{"compound": "Ag1 Ba2", "space_group": "I4/mmm, #139", "system": "(101) surface plane, 11.7 Å slab", "method": "DFT-HSE06", "calculated band-gap energy [eV]": 0.0}